Simulation summary

| compound | symmetry | theory | states at the Fermi level [per eV per atom] |
|---|---|---|---|
| trigonal Ba2Au6Ge | P-3m1, trigonal | r2SCAN | 0.30 |
| Ta2Cu3Ge | P63/mmc | r2SCAN | 0.78 |